We ran DFT (r2SCAN) on CrMnFeAs (F-43m, #216) and found that its chromium 3d density of states at the Fermi energy per eV per chromium atom is 0.37, its manganese 3d density of states at the Fermi energy per eV per manganese atom is 0.026, its iron 3d density of states at the Fermi energy per eV per iron atom is 0.55, its arsenic 4s density of states at the Fermi energy per eV per arsenic atom is 0.028 and its arsenic 4p density of states at the Fermi energy per eV per arsenic atom is 0.058. We ran DFT (r2SCAN) on Hf2Ti3TaN6 (C2/m, #12) and found that its hafnium 5d density of states at the Fermi energy per eV per hafnium atom is 0.32, its titanium 3d density of states at the Fermi energy per eV per titanium atom is 0.97, its tantalum 5d density of states at the Fermi energy per eV per tantalum atom is 0.65 and its nitrogen 2p density of states at the Fermi energy per eV per nitrogen atom is 0.12. We ran DFT (r2SCAN) on ScNiSn (P-62m, #189) and found that its scandium 3d density of states at the Fermi energy per eV per scandium atom is 0.30, its nickel 3d density of states at the Fermi energy per eV per nickel atom is 0.25, its tin 5s density of states at the Fermi energy per eV per tin atom is 0.028 and its tin 5p density of states at the Fermi energy per eV per tin atom is 0.15. When Mg4In2N (I41/amd, #141) is calculated with DFT (r2SCAN), the indium 5s density of states at the Fermi energy per eV per indium atom is 0.022, the indium 5p density of states at the Fermi energy per eV per indium atom is 0.33 and the nitrogen 2p density of states at the Fermi energy per eV per nitrogen atom is 0.062.